Computed values

In8AgCa2 [P4/mmm], neutral missing silver atom, 44-site supercell | HSE12 | density of states within about 0.4 eV of the Fermi energy 0.360 states/eV per atom
Ga2Ba3GeSi [C2/c] | BEEF-vdW | density of states within about 0.4 eV of the Fermi energy 0.458 states/eV per atom
AlNiS2 [I-42d], neutral lithium interstitial defect, 32-site supercell | r2SCAN (remark: doubtful: the cells may differ in a second way, such as a distortion that only some of them made, so their differences needn't come from the stated change) | density of states within about 0.4 eV of the Fermi energy 0.292 states/eV per atom
TaMo2S6, neutral Mo vacancy (site 1 of 2) in a sheet, 27-atom cell | HSE06 | density of states within about 0.4 eV of the Fermi energy 0.344 states/eV per atom
Ir3UB2 [P6/mmm] | LDA | density of states within about 0.4 eV of the Fermi energy 1.190 states/eV per atom | degree of spin polarisation around EF 59.39 % | maximum atom-resolved spin moment 1.792 Bohr magnetons
Y2Pt3ZnGa4 [P-4m2], neutral Ga vacancy (site 3 of 3), 30-atom cell | r2SCAN | density of states within about 0.4 eV of the Fermi energy 0.476 states/eV per atom
Hf3C2Sb [P63/mmc] | HSE06 | density of states within about 0.4 eV of the Fermi energy 0.290 states/eV per atom
PdRhLaSi2 [I-4m2], neutral missing palladium atom, 25-site supercell | HSE06 | density of states within about 0.4 eV of the Fermi energy 0.551 states/eV per atom
C40 TaGe2, nickel-for-germanium substitution (site 2 of 2), with 16.7% nickel | OFR2 | density of states within about 0.4 eV of the Fermi energy 0.590 states/eV per atom
ZnAu4Sr2Si3 [P-4m2] | r2SCAN | density of states within about 0.4 eV of the Fermi energy 0.370 states/eV per atom
Ta2Sc4B3C [P1] | HSEsol | density of states within about 0.4 eV of the Fermi energy 0.444 states/eV per atom | energy relative to the composition-weighted average of Sc2TaC2 and Sc2TaB2 in their C2/c forms -2.556 meV atom⁻¹
MoSi2 [Pnma], aluminum-for-silicon substitution (10-fold site), 1/16 substitution | HISS | density of states within about 0.4 eV of the Fermi energy 0.119 states/eV per atom
Zr2ZnSi [Amm2], neutral Zr vacancy (next to 4 Si and 3 Zn), 28-atom cell | PBEsol | density of states within about 0.4 eV of the Fermi energy 0.740 states/eV per atom
Sc2NbPt9 [P4/mmm], Lu substituting for Sc, 1 in 4 | r2SCAN | density of states within about 0.4 eV of the Fermi energy 0.384 states/eV per atom
Cu3Ni3Ti2 [R32], neutral boron interstitial defect, 32-site supercell | LDA | density of states within about 0.4 eV of the Fermi energy 0.466 states/eV per atom
Cu2CaO3 [Pmmn], rhodium-for-copper substitution, with 25% rhodium | HSE06 (remark: doubtful: it relaxed to a cell whose proportions differ from the given one's by over 8%) | density of states within about 0.4 eV of the Fermi energy 0.255 states/eV per atom
Hf2Ge [I4/mcm], indium-for-germanium substitution, 1/8 substitution | HSE06 | density of states within about 0.4 eV of the Fermi energy 0.344 states/eV per atom
Sr2Pt3AgSn4 [P-4m2], neutral Sr vacancy, 30-atom cell | r2SCAN | density of states within about 0.4 eV of the Fermi energy 0.454 states/eV per atom
NiCaGe [P4/nmm], indium-for-germanium substitution, 1/8 substitution | PBEsol | density of states within about 0.4 eV of the Fermi energy 0.697 states/eV per atom
CaNi2O5 [Pmmn] | r2SCAN | density of states within about 0.4 eV of the Fermi energy 0.236 states/eV per atom | degree of spin polarisation around EF 25.34 % | maximum atom-resolved spin moment 0.843 Bohr magnetons
MoTiW2Te8 [P3m1], neutral missing tungsten atom (site 2 of 2), 36-site supercell | HSEsol | density of states within about 0.4 eV of the Fermi energy 0.338 states/eV per atom
Mn2CrC [Cmcm] | HSE06 | density of states within about 0.4 eV of the Fermi energy 0.592 states/eV per atom
Sc4SiTe3 [I4/mmm], phosphorus-for-tellurium substitution (site 1 of 2), 1/15 substitution | PBEsol | density of states within about 0.4 eV of the Fermi energy 0.426 states/eV per atom
Sr2Ti2AsSbOF2 [I4mm], N substituting for O, 1 in 4 | HSEsol (remark: doubtful: the cell isn't fully relaxed) | density of states within about 0.4 eV of the Fermi energy 0.236 states/eV per atom
TaZrSeTe3 [P3m1], neutral tellurium-on-tantalum antisite, 24-site supercell | rMS-RPBEl | density of states within about 0.4 eV of the Fermi energy 0.436 states/eV per atom
MgPd7As2Te2 [I4/mmm], Se substituting for Te, 1 in 4 | PBEsol | density of states within about 0.4 eV of the Fermi energy 0.407 states/eV per atom
GaAg3Au3 [P63/m], cadmium-for-gallium substitution, 1/4 substitution | LDA | density of states within about 0.4 eV of the Fermi energy 0.278 states/eV per atom
Sr3Mg3Ga8 [C2/m], neutral Mg-on-Sr antisite (site 1 of 2), 28-atom cell | r2SCAN | density of states within about 0.4 eV of the Fermi energy 0.299 states/eV per atom
beta1-Cu3Al [Fm-3m] | r2SCAN | density of states within about 0.4 eV of the Fermi energy 0.257 states/eV per atom
Ni2TiSi6 [P-3m1], hafnium-for-titanium substitution, 1/4 substitution | r2SCAN+SOC | density of states within about 0.4 eV of the Fermi energy 0.344 states/eV per atom
La4Ge2As [I-42d], antimony-for-arsenic substitution, 1/4 substitution | r2SCAN+SOC | density of states within about 0.4 eV of the Fermi energy 0.713 states/eV per atom
AlAg7 [P4/mmm], germanium-for-aluminum substitution, 1/4 substitution | r2SCAN+rVV10 | density of states within about 0.4 eV of the Fermi energy 0.276 states/eV per atom